Calculated properties

Q: What does r2SCAN+U+rVV10 give for NiIrCl$_{5}$ (space group #12)?
A: The crystal density is 4.75 g/cc and the formation energy ΔE$_{cp}$ relative to the most competing phases is 24 meV per atom.

Task: estimate the r2SCAN result for SrSc$_{2}$TiS$_{6}$ (space group #19).
Answer: crystal density 3.19 g/cc, formation energy ΔE$_{cp}$ relative to the most competing phases 23 meV per atom and E$_{coh}$ per atom 5.27 eV atom⁻¹

Task: estimate the r2SCAN+rVV10 result for In$_{2}$Sn$_{2}$O$_{5}$ (space group #14).
Answer: crystal density 6.60 g/cc, formation energy ΔE$_{cp}$ relative to the most competing phases 50 meV per atom, E$_{coh}$ per atom 4.60 eV atom⁻¹ and density of states at the Fermi level 0.02 per eV per atom

Q: What does r2SCAN give for GaMo$_{3}$N$_{5}$ (space group #1)?
A: The crystal density is 7.62 g/cc, the formation energy ΔE$_{cp}$ relative to the most competing phases is 82 meV per atom, the E$_{coh}$ per atom is 5.35 eV atom⁻¹ and the density of states at the Fermi level is 0.08 per eV per atom.